## rhombohedral In₂Ga₂AlN₅ [R3m, no. 160]
LDA results
harmonic mean of the directional hole effective masses: 0.319 m₀